Computed values

Within DFT-r2SCAN, CoOsS4 (space group P21/c) is found to have a volume of 14.6 Å^3/atom.
Within DFT-r2SCAN, VNi4As2 (space group P42/mnm) is found to have a volume of 12.7 Å^3/atom.
Hg3O2 (space group P21/c) was studied in r2SCAN+rVV10, where its volume equals 18.3 Å^3/atom.
Within DFT-r2SCAN, Rb2NaIrBr6 (space group Fm-3m) (spin-unpolarized) is found to have a volume of 31.0 Å^3/atom.